DFT results

diamond cubic silicon, F interstitial, q = -1 by r²SCAN → shortest F–Si distance around F (×4) 2.33 Å, spring constant along the F–Si axis for each of the 4 nearest Si atoms -0.9 eV/Å², fluorine–silicon separation for the 5th to 10th closest neighbouring silicon atoms 2.75 Å, bond-stretching force constant k between F and its 5th through 10th closest Si atoms 1.1 eV/Å²